Relaxed structures from a DFT study of these cases:
- cleavage on the (110) plane of BAs (F-43m)
- the (110) surface of BAs (F-43m); cut between atomic planes 1.69 Å apart, with B and As outermost on both sides

They can include metastable forms, forms that only their symmetry keeps from distorting, and reference structures, such as a clean host or a free molecule. Many lattices were held, and may come from another functional. Learned potentials proposed many of the starting structures, and made any amorphous part.

A slab (11 As and 11 B atoms), relaxed in r2SCAN with the first 6 atoms held:
22
Lattice="3.3842 0 0 0 4.786 0 0 0 29.4" pbc="T T F"
B 0 0 13.018
As 1.692 1.196 13.018
B 1.692 2.393 14.71
As 0 3.589 14.71
B 0 0 16.402
As 1.692 1.196 16.402
As 1.692 1.284 6.08
B 0 0.287 6.622
B 1.692 2.393 7.925
As 0 3.568 7.937
B 0 0.006 9.645
As 1.692 1.199 9.622
B 1.692 2.391 11.324
As 0 3.587 11.328
B 1.692 2.391 18.097
As 0 3.587 18.093
B 0 0.006 19.776
As 1.692 1.199 19.799
B 1.692 2.393 21.496
As 0 3.568 21.483
B 0 0.287 22.799
As 1.692 1.284 23.34
